Simulation summary

formula & system & theory & remark & thermodynamic threshold (T = 0 K) [eV] \\
\hline
the gas-phase dissociative ionization e⁻ + AlCl(SMe) → Al(SMe) + Cl⁺ + 2 e⁻ & - & CCSD(T)//ωB97X-D3(BJ) & not checked against measurements & 16.20 \\
electron-impact ion-pair formation from gas-phase InH$_2$(NH$_2$) yielding InH$_2$⁺ and NH$_2$⁻ & - & B2GP-PLYP-D3(BJ)//ωB97X-D3(BJ) & not checked against measurements & 9.28 \\
gas-phase dissociative electron attachment e⁻ + AcOnBu → CH3CH2CH2CH2O⁻ + CH3CO & parent molecule: butyl acetate & ωB97M-V//ωB97X-D3(BJ) & not checked against measurements & 2.54 \\
formation of the ZrH$_2$Cl⁺/H⁻ ion pair in electron collisions with free ZrH$_3$Cl molecules & - & r2SCAN-D4//ωB97X-D3(BJ) & not checked against measurements & 9.78 \\
gas-phase dissociative electron attachment e⁻ + AlCl3(PMe3) → AlCl2(PMe3)⁻ + Cl & - & PBE0-D3(BJ)//ωB97X-D3(BJ) & not checked against measurements & 3.98 \\
dissociative (e,2e) reaction of gas-phase SbOBr leading to neutral SbO and the Br⁺ ion & - & ωB97M-V//ωB97X-D3(BJ) & not checked against measurements & 14.47 \\
the gas-phase dissociative ionization e⁻ + Zn(O2CH) → Zn + O2CH⁺ (rearranged) + 2 e⁻ & - & CCSD(T)//ωB97X-D3(BJ) & not checked against measurements & 9.79 \\
dissociative ionization channel e⁻ + CF3OCHF2 → CHF2O⁺ + CF3 + 2e⁻ (gas phase, rearranged cation) & parent molecule: difluoromethyl trifluoromethyl ether & ωB97M-V//ωB97X-D3(BJ) & - & 11.77 \\
gas-phase dissociative ionization e⁻ + Mg(NH2)(NEtMe) → Mg(NEtMe) + NH2⁺ + 2 e⁻ & - & B2GP-PLYP-D3(BJ)//ωB97X-D3(BJ) & not checked against measurements & 14.64 \\
gas-phase DI process e⁻ + Ru(CO)$_2$(N$_2$) → 2e⁻ + Ru(CO)(N$_2$)⁺ + CO & - & r2SCAN-D4//ωB97X-D3(BJ) & not checked against measurements & 9.77 \\
formation of the SbO(OH)⁺/O⁻ ion pair in electron collisions with free SbO$_2$(OH) molecules & - & PBE0-D3(BJ)//ωB97X-D3(BJ) & not checked against measurements & 10.39 \\
dissociative (e,2e) reaction of gas-phase InHI$_2$ leading to neutral InHI and the I⁺ ion & - & ωB97M-V//ωB97X-D3(BJ) & not checked against measurements & 13.07 \\
ion-pair dissociation of gaseous WH into W⁺ and H⁻ by electron impact & - & PBE0-D3(BJ)//ωB97X-D3(BJ) & not checked against measurements; includes a large, rough spin-orbit shift & 9.98 \\
gas-phase negative ion formation via e⁻ + Si(O)HBr → Si(O)H + Br⁻ & - & r2SCAN-D4//ωB97X-D3(BJ) & not checked against measurements & 0.40 \\
formation of the LaCl$_2$(NH$_3$)⁺/Cl⁻ ion pair in electron collisions with free LaCl$_3$(NH$_3$) molecules & - & B2GP-PLYP-D3(BJ)//ωB97X-D3(BJ) & not checked against measurements & 7.27 \\
electron-induced fragmentation of a free Ta(SH) molecule into a singly charged tantalum cation, neutral SH and 2 outgoing electrons & - & ωB97M-V//ωB97X-D3(BJ) & not checked against measurements; a ground state's spin is unsure; an atom's spin-orbit lowering may be too small & 10.90 \\